| Crystal | Space group | Functional | Remark | ω_max(Γ) [cm-1] |
|---|---|---|---|---|
| BaLuIn2 | P4/mmm | DFT-HSE06 | without LO-TO splitting | 107 |